| Formula | System | Method | Remark | Infrared intensity per cell for polarization perpendicular to the surface [km/mol] |
|---|---|---|---|---|
| low-cristobalite SiO<sub>2</sub>(101) (single-silanol coverage: 4.9 nm⁻²) | band of the bend of OH bonded to Hf and Si (one mode per cell) at the reacting site after the step O-HfCl3* + H2Se → O-HfCl2(SeH)* + HCl (earlier: HfCl4 binds at O-H and loses Cl as HCl), in-plane cell area of 1.6 nm² | HSE06-D3(BJ) | not checked against measurements; the product may have lower forms | 130 |